First-principles data

crystal  system  functional  remark  ⁹³Nb quadrupole coupling constant e²Qq/h [MHz]
baddeleyite (zirconium oxide)  defect pair of a fluorine atom occupying an oxygen lattice site and a niobium atom occupying a zirconium lattice site, charge 0, spin 1, on the O site with 3 Zr at a mean 2.09 Å, about C1 symmetry, nucleus: Nb with 6 O at 2.09 to 2.28 Å and 1 F at 2.22 Å, part of the defect and with the most spin  DD-PBE0 on HSE06 geometries  not checked against measurements  -46.7